Calculated properties

We ran r2SCAN on NH4GdP4O12 (space group C2/c) and found that its hole effective mass at 8 degrees from the crystallographic c direction is 5.6 m0, its m$_h$ at 8° to the (100) plane normal is 15 m0 and its hole eff. mass (b direction) is 43 m0.